DFT results

- gallium mononitride (GaN), Sr incorporated on the Ga sublattice (Sr_Ga): r2SCAN meta-GGA (remark: the spin is unsure) unpaired electrons (charge +1) 2, unpaired electrons (charge 0) 1, unpaired electrons (charge -1) 0.0, local moment on the Sr atom (charge +1, in its PAW sphere) 0.14 μB
- magnesium aluminium oxide spinel, C incorporated on the O sublattice (C_O): r2SCAN meta-GGA (remark: the spin is unsure) unpaired electrons (charge -2) 0.0